Simulation summary

1. NaLiNb$_2$O$_6$ (sodium lithium niobium oxide) (R3): hybrid DFT (HSE06) (remark: doubtful: it includes the strain energy of another functional's geometry) energy of mixing ΔE$_{mix}$ (reference states: LiNbO$_3$ and NaNbO$_3$, both in space group R3c) 16.11 meV per atom